First-principles data

## Ta3MnFe8 (space group R3m)
r2SCAN meta-GGA results
magnetic moment per atom: 1.64 μB per atom

## Bi4RuCl2 (space group I4/m)
r2SCAN+rVV10 results
absolute value of the nuclear quadrupole coupling constant of chlorine: 15.5 MHz
highest zero-field quadrupole resonance frequency of the Cl nuclei: 8.85 MHz

## Au5Ag4Mg (space group P4/mmm)
r2SCAN meta-GGA results
absorption cross section per unit volume of a small sphere in water from 400 to 700 nm: 30 μm²/μm³
absorption cross section per unit volume of a small sphere in water from 700 to 1350 nm: 1.8 μm²/μm³

## CrIn4Cl6 (space group P4/mnc)
r2SCAN+U+rVV10 results
enthalpy of formation: -1.04 eV per atom